{"compound": "In5BAlP7", "space_group": "R3m", "method": "PET-MAD-S 1.6 (machine-learned potential)", "formation energy [eV/atom]": -0.24}
{"compound": "Nb2MnFeIr2Al2", "space_group": "P-4m2", "method": "DFT-LDA", "net magnetic moment [μB/atom]": 0.10}
{"compound": "PbSn5Te6", "space_group": "C2/m", "method": "TM", "remark": "doubtful: the cell isn't fully relaxed", "calculated band gap [eV]": 0.00}
{"compound": "ScInSe2", "space_group": "R-3m", "system": "on the lattice of DyInSe2", "method": "SevenNet-0 (machine-learned potential)", "bulk modulus [GPa]": 30}
{"compound": "CoIrAl", "space_group": "F-43m", "method": "PET-OMat-S (machine-learned potential)", "bulk modulus [GPa]": 151}
{"compound": "pyrite-type GeN2", "system": "-3% uniaxial strain along [111]", "method": "hybrid DFT (HSE06)", "calculated band gap [eV]": 4.19}
{"compound": "Ni2Cu", "space_group": "P2/m", "method": "DFT (PBEsol)", "density [g/cm³]": 9.397, "mean distance to the nearest neighbour [Å]": 2.446, "lattice constant a [Å]": 4.288, "lattice constant b [Å]": 2.465, "lattice constant c [Å]": 6.050, "β of the conventional cell [°]": 90.23}
{"compound": "V2Sn3S3Se7", "space_group": "P3m1", "system": "on the lattice of V2Pt3S3Se7", "method": "rev-vdW-DF2", "net magnetic moment [μB/atom]": 0.16}
{"compound": "RhPt5", "space_group": "Cmmm", "method": "mBEEF", "density of states within about 0.2 eV of the Fermi level [states/eV per atom]": 1.748}
{"compound": "Nb5Pt2", "space_group": "I4/mmm", "method": "DFT (PBEsol)", "volume [Å³/atom]": 16.9}
{"compound": "CrB-type NbB", "space_group": "Cmcm", "method": "rSCAN", "density of states within about 0.2 eV of the Fermi level [states/eV per atom]": 0.230, "mean Fermi velocity [10⁵ m/s]": 6.118}
{"compound": "W3GaC2", "space_group": "P63/mmc", "method": "revTPSS", "remark": "doubtful: it includes the strain energy of another functional's geometry", "formation energy [eV/atom]": 0.08}